Q: What does DFT (PBEsol) give for NaCl-type hafnium carbide?
A: The density of states within about 0.2 eV of the Fermi level is 0.145 states/eV per atom, the Drude plasma energy (mean over directions) is 3.555 eV and the resistivity times mean free path, ρλ (mean over directions) is 27.04 10⁻¹⁶ Ω m².

Task: estimate the DFT (PBE) result for NbMo (P21/m).
Answer: density of states within about 0.2 eV of the Fermi level 0.623 states/eV per atom and mean Fermi velocity 6.540 10⁵ m/s

Task: estimate the DFT-LDA result for C15 TaV2 (Fd-3m).
Answer: density of states within about 0.2 eV of the Fermi level 1.284 states/eV per atom

Q: What does revPBE give for ScAl3 (Pm-3m) (on the lattice of RhAl3)?
A: The density of states within about 0.2 eV of the Fermi level is 0.257 states/eV per atom.

Q: What does DFT (PBEsol) give for Rh3Cu (P-6m2)?
A: The density of states within about 0.2 eV of the Fermi level is 1.428 states/eV per atom, the mean Fermi velocity is 3.201 10⁵ m/s, the shear modulus (Hill average) is 105.3 GPa, the Young's modulus (Hill average) is 277.5 GPa, the elastic constant C11 is 441.5 GPa and the elastic constant C12 is 174.6 GPa.

Task: estimate the DFT-LDA result for IrRhAg2 (P3m1).
Answer: density of states within about 0.2 eV of the Fermi level 0.872 states/eV per atom and mean Fermi velocity 4.001 10⁵ m/s

Q: What does DFT (PBEsol) give for TaMoN2 (P-6m2)?
A: The density of states within about 0.2 eV of the Fermi level is 0.370 states/eV per atom, the shear modulus (Hill average) is 239.8 GPa, the Young's modulus (Hill average) is 590.1 GPa, the elastic constant C11 is 598.8 GPa, the elastic constant C12 is 236.5 GPa and the elastic constant C13 is 198.3 GPa.

Task: estimate the DFT (PBEsol) result for LaAl2Ge2 (P-3m1).
Answer: density of states within about 0.2 eV of the Fermi level 0.366 states/eV per atom, Drude plasma energy (mean over directions) 4.401 eV, Drude plasma energy (in the basal plane) 5.182 eV, Drude plasma energy (along c) 2.097 eV, resistivity times mean free path, ρλ (mean over directions) 17.59 10⁻¹⁶ Ω m² and resistivity times mean free path, ρλ (in the basal plane) 13.04 10⁻¹⁶ Ω m²

Q: What does DFT (PBEsol) give for 4H hexagonal silver (starting from the P63/mmc structure)?
A: The density of states within about 0.2 eV of the Fermi level is 0.274 states/eV per atom, the Drude plasma energy (mean over directions) is 8.941 eV, the Drude plasma energy (in the basal plane) is 8.918 eV, the Drude plasma energy (along c) is 8.989 eV, the resistivity times mean free path, ρλ (mean over directions) is 8.534 10⁻¹⁶ Ω m² and the resistivity times mean free path, ρλ (in the basal plane) is 8.419 10⁻¹⁶ Ω m².
In the lab, Ag (Fm-3m) shows a plasma energy of 9.2 eV (Drude fit with constant interband permittivity), a plasma energy of 9.1 eV (Drude, interband term separate) and a plasma energy of 9.12 eV (Drude model).

Q: What does r2SCAN meta-GGA give for NaCl-type lanthanum monosulfide ((001) biaxial strain, ε_∥ = +3%, ε_⊥ = 0)?
A: The density of states within about 0.2 eV of the Fermi level is 0.609 states/eV per atom, the mean Fermi velocity is 6.630 10⁵ m/s, the Drude plasma energy (mean over directions) is 5.510 eV, the Drude plasma energy (in the basal plane) is 5.404 eV, the Drude plasma energy (along c) is 5.715 eV and the resistivity times mean free path, ρλ (mean over directions) is 11.93 10⁻¹⁶ Ω m².

Task: estimate the DFT (PBEsol) result for TaMo2 (I4/mmm).
Answer: density of states within about 0.2 eV of the Fermi level 0.424 states/eV per atom, mean Fermi velocity 7.898 10⁵ m/s, shear modulus (Hill average) 116.5 GPa, Young's modulus (Hill average) 304.1 GPa, elastic constant C11 456.7 GPa and elastic constant C12 161.8 GPa

Q: What does r2SCAN meta-GGA give for face-centered cubic rhodium?
A: The density of states within about 0.2 eV of the Fermi level is 1.277 states/eV per atom and the mean Fermi velocity is 6.245 10⁵ m/s.

Q: What does r2SCAN meta-GGA give for CuTiS2 (P-3m1)?
A: The density of states within about 0.2 eV of the Fermi level is 0.621 states/eV per atom, the mean Fermi velocity is 3.379 10⁵ m/s, the Drude plasma energy (mean over directions) is 3.908 eV, the Drude plasma energy (in the basal plane) is 4.555 eV, the Drude plasma energy (along c) is 2.077 eV and the resistivity times mean free path, ρλ (mean over directions) is 12.41 10⁻¹⁶ Ω m².

Task: estimate the DFT (PBEsol) result for Nb2CSn MAX phase.
Answer: density of states within about 0.2 eV of the Fermi level 0.425 states/eV per atom

Task: estimate the WC result for ScPd2Sn (Fm-3m) (in the YPd2Sn lattice).
Answer: density of states within about 0.2 eV of the Fermi level 0.523 states/eV per atom and mean Fermi velocity 4.910 10⁵ m/s

Task: estimate the r2SCAN meta-GGA result for Ru2Ge3 (I4/mmm).
Answer: density of states within about 0.2 eV of the Fermi level 0.376 states/eV per atom, spin polarisation near the Fermi level 28.95 %, shear modulus (Hill average) 70.52 GPa, Young's modulus (Hill average) 185.9 GPa, elastic constant C11 268.4 GPa and elastic constant C12 147.2 GPa

Q: What does DFT (PBEsol) give for bcc tantalum (at 1.5 gigapascals)?
A: The density of states within about 0.2 eV of the Fermi level is 1.296 states/eV per atom, the mean Fermi velocity is 6.174 10⁵ m/s, the Drude plasma energy (mean over directions) is 9.159 eV and the resistivity times mean free path, ρλ (mean over directions) is 4.101 10⁻¹⁶ Ω m².
As measured, Ta (Im-3m) at ambient pressure has a plasma energy of 6.2 eV.

Q: What does DFT (PBE) give for MoWC2 (P-6m2) (in the TaWC2 lattice)?
A: The density of states within about 0.2 eV of the Fermi level is 0.182 states/eV per atom.

Task: estimate the DFT-LDA result for SrPd2Si2 (I4/mmm).
Answer: density of states within about 0.2 eV of the Fermi level 0.557 states/eV per atom

Q: What does DFT (PBEsol) give for B2 ZrRu (Pm-3m)?
A: The density of states within about 0.2 eV of the Fermi level is 0.307 states/eV per atom, the mean Fermi velocity is 6.941 10⁵ m/s, the shear modulus (Hill average) is 85.21 GPa, the Young's modulus (Hill average) is 223.8 GPa, the elastic constant C11 is 357.2 GPa and the elastic constant C12 is 120.6 GPa.

Task: estimate the DFT (PBEsol) result for TiV2CN2 (P-6m2).
Answer: density of states within about 0.2 eV of the Fermi level 0.732 states/eV per atom, spin polarisation near the Fermi level -8.58 %, shear modulus (Hill average) 200.1 GPa, Young's modulus (Hill average) 491.9 GPa, elastic constant C11 553.6 GPa and elastic constant C12 184.2 GPa

Task: estimate the DFT (PBEsol) result for HfTi2N3 (P-3m1).
Answer: density of states within about 0.2 eV of the Fermi level 0.354 states/eV per atom, shear modulus (Hill average) 186.6 GPa, Young's modulus (Hill average) 459.4 GPa, elastic constant C11 518.9 GPa, elastic constant C12 138.8 GPa and elastic constant C13 188.7 GPa

Task: estimate the DFT (PBE) result for B2 ruthenium aluminide (Pm-3m) ((111) biaxial strain, ε = -1.5%).
Answer: density of states within about 0.2 eV of the Fermi level 0.790 states/eV per atom, mean Fermi velocity 5.556 10⁵ m/s, Drude plasma energy (mean over directions) 7.851 eV, Drude plasma energy (in the basal plane) 7.911 eV, Drude plasma energy (along c) 7.730 eV and resistivity times mean free path, ρλ (mean over directions) 5.518 10⁻¹⁶ Ω m²

Task: estimate the BLYP result for B2 YZn (Pm-3m).
Answer: density of states within about 0.2 eV of the Fermi level 1.186 states/eV per atom and mean Fermi velocity 2.924 10⁵ m/s